C₇H₆O₂S₅ (P2₁, no. 4)
functional: r2SCAN+rVV10 shifted to the HSE06 gap
index of refraction at 589 nm for light polarized 35° from the c-axis: 2.08
refractive index for 589 nm light polarised parallel to the b-axis: 2.15
refractive index at 589 nm in a direction 37° from the a axis: 2.22

TaNb₄B₆ (Cmmm, no. 65)
functional: DFT-r2SCAN
PDOS(EF) of tantalum 5d orbitals per eV per atom of Ta: 0.41
PDOS(EF) of niobium 4d orbitals per eV per atom of Nb: 0.50
PDOS(EF) of boron 2p orbitals per eV per atom of B: 0.063